First-principles data

crystal, symmetry, case, theory, remark, result
O(Al)2 dangling-bond defect near the a-Al2O3/ML-MoS2 interface, -, "1.6 Å into the amorphous Al2O3 from interface 1, total charge 0, reaction: O-H + H′2 → O-H′ + HH′", r²SCAN+rVV10, "one path at one site in one model; an end point may not be fully relaxed; more than one step, with one saddle converged; not checked against measurements", energy of the activated complex (ref. charge-neutral passivated site alone and free H2) 1.39 eV
gallium(III) nitride, -, "As-B pair (As(N)–B(Ga)), charge +2, C1 symmetry, local vibrational mode: the 7th highest of 8, in a phonon gap", r2SCAN, "its lab check passed, but had no case like this", ¹¹B→¹⁰B isotope shift of the harmonic frequency for the defect's B atom 2.8 1/cm
bare C54-TiSi2(001), -, "N atom (bonded to 2 H and C, and to Ti of the surface) of intact adsorbed MeNH2, coverage 0.64 per nm²", PBEsol ΔSCF on r²SCAN+rVV10 geometries, "its lab check passed, but had no case like this; the thin slab distorts; the surface is metastable, as it has a lower form", "binding energy of the N 1s photoemission line (zero at the Fermi level, calibrated using one measured line) 400.58 eV"
Re on Ta's site in amorphous Cu50Ta50, -, mean over sites, r2SCAN, this method missed its lab check; a learned potential made the glass; only 1 site gave a value; sites were chosen for an easy hop of the host's atom, "Q − Q_self for the vacancy hop, with Ta as the self-diffusing atom (barrier difference less binding) 1.54 eV"
HfO2, Pca21, "Ti on Hf's site next to interstitial O, charge -1, spin 1/2, about C1 symmetry, nucleus: O with 3 Hf at 2.06 to 2.15 Å, 2.44 Å from the atom with the most spin", PBEsol on HSE06 geometries, this charge is never the stable one; the electron may be partly the host's own, a_iso(¹⁷O) -5.70 MHz; ¹⁷O dipolar hyperfine coupling T (A∥ = a_iso + 2T) -8.34 MHz; ¹⁷O nuclear quadrupole coupling e²Qq/h 1.50 MHz; ∫(ρ↑ − ρ↓) dV over the atom's Voronoi cell 0.051 electrons
"Zn2SnO4 (P4122), with 25% of Sn replaced by W (3.1 × 10^21 cm^-3)", -, "periodically repeated neutral dopants, lattice constants fixed at the undoped r2SCAN values, no SOC", HSE06 on r²SCAN geometries, not checked against measurements; one dopant per cell can't show mixed charge states, number of free carriers each dopant contributes to the host bands 0.00
"Tm-doped, O-deficient tetragonal Hf0.5Zr0.5O2 (P42/nmc) with Tm on 12.5% of cation sites and compensating vacancies on 3.12% of O sites", -, "fully relaxed, single Hf14Zr14Tm4O62 SQS", r2SCAN, "not checked against measurements; the tetragonal cell is distorted, and is tetragonal only on average", mean electronic dielectric constant 4.79
"indium zinc oxide (amorphous, 5 In per 1 Zn)", -, "O atom (of a hydroxyl; neighbours In at 2.13 Å (which has 6 O), In at 2.29 Å (5 O), In at 2.36 Å (6 O); H at 0.968 Å; 0.97 Å from the defect) at interstitial H (charge +1; as a hydroxyl; nearest metals In at 2.5 Å, In at 2.6 Å, In at 2.7 Å, In at 2.8 Å and In at 3.2 Å), 1 eV smearing, energy calibration from the experimental ZnO peak position", r²SCAN with a full core hole, such values missed their lab check; a learned potential made the glass, "X-ray absorption onset E_onset at the O K edge (0.25 Mb criterion) 533.06 eV; center of gravity of the O K-edge absorption from 528 to 548 eV 539.46 eV; E_peak (O K-edge XAS, peak 1 of 2) 535.2 eV; O K-edge XAS peak position (peak 2 of 2) 541.2 eV"
reaction Hf(CH3)Cp2* → HfCp2* + CH3* on Hf/N-terminated HfN(100), -, -, RPBE//rev-vdW-DF2, this method puts whole depositions too far uphill, reaction energy at infinite separation of the adsorbed species -0.53 eV
"gallium zinc oxide (amorphous, 1 Ga per 1 Zn)", -, "90 O atoms, defect-free, melt-quenched sample 8", r²SCAN with semicore states, such values missed their lab check; a learned potential made the glass, absolute oxygen-17 quadrupolar coupling C_Q averaged over all oxygen atoms 4.21 MHz; ¹⁷O QCC C_Q (mean magnitude over the 53 oxygen atoms coordinated to 3 metal centers) 4.99 MHz; ¹⁷O QCC C_Q (mean magnitude over the 35 oxygen atoms coordinated to 4 metal centers) 2.93 MHz
reaction Ni(acac)2* → Ni(acac)* + acac* on Al-terminated NiAl(100), -, acac: acetylacetonate, optB88-vdW//rev-vdW-DF2, the same calculation in rev-vdW-DF2 missed its lab check, reaction barrier measured from the adsorbed reactant 0.34 eV; transition-state energy referenced to the vapour-phase reactant -6.54 eV
2H-MoSe2 (P63/mmc) containing 2.0×10²¹ cm⁻³ substitutional Cl_Se defects (6.25% of Se sites), -, "3D bulk layered phase, charge-neutral ordered dopants, undoped r2SCAN+rVV10 cell, 3m dopant site, no spin-orbit", LAK on r²SCAN+rVV10 geometries, "not checked against measurements; another form is close in energy, and other methods may prefer it; its carriers are neither clearly free nor bound", computed mean height above the valence band edge of the majority-spin impurity band in the forbidden gap 0.84 eV; computed lower edge of the majority-spin in-gap impurity band relative to the VBM 0.49 eV; computed in-gap impurity band (IB) upper edge for majority spin (VBM = 0) 1.26 eV; degree of filling of the spin-majority impurity band in the forbidden gap 84 %; dopant (Cl) contribution to the spin-majority defect band in the gap 6 %; fraction of the majority-spin in-gap impurity band localized on the nearest neighbors of Cl 81 %
"W/o-ZrO2/W stack in short circuit ((001)-oriented Pca2_1 film, (110)-oriented metal)", -, "8 cation planes thick, bcc W strained to fit the film, abrupt single-domain model, polarization counted from cubic fluorite, with 1/2 O removed and 1/2 N added for each outermost cation at its top interface, polarized away from the top interface, at the interface that the polarization points away from", r²SCAN+rVV10, not checked against measurements, area-normalised count of contacts from film nitrogen to electrode tungsten 11.3 per nm²; minimum distance between N in the film and W in the electrode 2.01 Å; mean contact distance between the film's nitrogen and the electrode's tungsten atoms 2.12 Å; area-normalised count of contacts from film oxygen to electrode tungsten 8.8 per nm²; minimum distance between O in the film and W in the electrode 2.06 Å; mean contact distance between the film's oxygen and the electrode's tungsten atoms 2.14 Å
Ru2Al3, "I4/mmm, No. 139", "Ru-site Cu (Cu(Ru)), rich limits from the elemental reference phases or the onset of spontaneous vacancy formation, neglecting secondary compound phases", RPBE on r²SCAN geometries, not checked against measurements, "defect formation energy of dissolved Cu, Ru-rich chemical potentials, bulk Cu reference 1.12 eV; defect formation energy of dissolved Cu, Al-rich chemical potentials, bulk Cu reference -0.56 eV"
interstitial N at the coincidence interface of Si-terminated CoSi2(111) with N-terminated wurtzite AlN(000-1), -, "1.10 nm² of interface per solute atom, surface cell ratio 9:13, relative rotation 13.9°, residual AlN strain 0.7% / 0.7%", RPBE, "the same calculation in r2SCAN missed its lab check; an idealized interface, with no sites tried inside the AlN; the conductor would break within itself first; includes a transfer of charge that parted faces wouldn't have", "Rice-Wang change in cleavage work per impurity atom (negative when embrittling), impurity left on the AlN side of the cleaved interface -0.04 eV"
bond-breaking step HCOOH* → CHOH* + oxygen adatom on molybdenum (321) with a preadsorbed (CH3)3CN density of 3.0 nm⁻², -, supercell area of 1.67 nm², optB88-vdW//rev-vdW-DF2, the same calculation in rev-vdW-DF2 missed its lab check on clean surfaces' barriers; the layer rearranges into a lower form than its reference; the layer has a lower arrangement that the search missed; counts from the reactant's rearranged layer; the search may have missed a lower arrangement of the layer, "reaction barrier measured from the adsorbed reactant 0.39 eV; Ea of the reverse step, with the products adsorbed apart as the reference 1.47 eV"
amorphous In-Ga-Zn oxide (In:Ga:Zn = 2:1:3), -, "Zn atom (bonded to 4 O; 3.70 Å from the defect) at an O vacancy (charge 0; the missing O was bonded to 2 In and 2 Zn; nearest metals In at 1.3 Å, Zn at 2.1 Å, In at 2.4 Å, Zn at 3.1 Å and Zn at 3.1 Å)", LAK on r²SCAN geometries, such values missed their lab check; a learned potential made the glass, QCC C_Q for Zn-67 30.4 MHz
"indium gallium oxide (amorphous, 3 In per 1 Ga)", -, "O atom (bonded to 4 In; 3.02 Å from the defect) at an O vacancy with one H 3.2 Å away (charge -1; as H on metal; the missing O was bonded to 4 In; the metals nearest to the vacant site are In at 1.8 Å, In at 1.8 Å, In at 2.4 Å, In at 3.8 Å and In at 3.8 Å)", r2SCAN, "not checked against measurements; a learned potential made the glass; metals trap two of the electrons, and in HSE06 such forms are almost never as stable as charge +1; without the cell's charged background, about 0.2 eV higher per unit of positive charge; with the core hole its sign may differ", "O 1s binding energy shift without final-state effects, relative to the O average in the defect-free film 0.26 eV; change in the atom's initial-state O 1s binding energy on introducing the defect -0.09 eV"
reaction Ir(C2H4)2(acac)* → Ir(CH3C(O)CC(CH3)O)(C2H4)2* + H* on Ir(211) precovered with 2.2 B per nm², -, "1.82 nm² cell, acac: acetylacetonate", harmonic transition-state theory on RPBE//rev-vdW-DF2, "may be too fast, as any rise to the separated fragments isn't counted", log10 of the reactive sticking probability at 300 °C -8.7
TeO2 in non-crystalline form, -, "reaction Te-O + H2O → Te-OH + H-O of one molecule with one Te-O bond, pre-reaction complex at a representative 2.02 Å Te–O bond, attacked Te coordinated by 4 O, leaving O by 2 Te at 119° to that bond", r²SCAN+rVV10, a learned potential made the glass, Te–O distance for the scissile bond (attacked to departing atom) 2.02 Å; distance between the attacked Te and the O of the molecule 2.35 Å; separation between the incoming molecule's O and the transferred H 0.98 Å; d(O_leaving–H_transferred) 2.43 Å
the reaction CH3OH* → CH3* + OH* on Rh(211) precovered with 1.7 (EtCp) per nm², -, 1.78 nm² cell, harmonic transition-state theory on rev-vdW-DF2, "this method missed its lab check on clean surfaces' barriers; a lower path, on which other bonds change too, may exist", "log10(kf/s⁻¹) at 200 °C -2.6; log10(kf/s⁻¹) at 300 °C 0.1; log10(kf/s⁻¹) at 400 °C 2.0; common logarithm of the rate constant of the back reaction in s⁻¹ per site, at 300 °C and unit coverages -8.6; log10 of the reactive sticking coefficient at 300 °C, neglecting site blocking by the layer -9.6"
gas-phase ligand exchange Ti(N(CH3)2)3Cp + AlH3 → TiH(N(CH3)2)3 + AlH2Cp, -, -, transition-state theory with Eckart tunneling on ωB97M-V//ωB97X-D3(BJ), not checked against measurements, log10(k∞/k_coll) at 100 °C -7.2; log10(k∞/k_coll) at 200 °C -6.8; log10(k∞/k_coll) at 300 °C -6.5; log10(k∞/k_coll) at 400 °C -6.2
a-In–Ga–Zn–O with cation ratio In:Ga:Zn = 3:2:1, -, "In atom (bonded to 5 O; to 6 O without the defect; 2.07 Å from the defect) at an O vacancy (charge 0; the missing O was bonded to 4 In; nearest metals In at 1.7 Å, In at 2.1 Å, In at 2.1 Å, In at 2.3 Å and Ga at 3.3 Å)", r2SCAN, "such values missed their lab check, which had only other elements; a learned potential made the glass", ¹¹⁵In NMR quadrupolar coupling parameter C_Q 240 MHz; asymmetry parameter η of the electric field gradient tensor 0.73
fully H-covered Ge(111) surface (one terminal H per first-layer Ge), -, "band of the antisymmetric Mo-O stretch of O bonded to Mo (one mode per cell) at the reacting site after the step Ge-H* + MoO2Cl2 → Ge-MoO2Cl* + HCl, 1.2 nm² surface cell", rev-vdW-DF2, the product may have lower forms, harmonic vibrational frequency 942 1/cm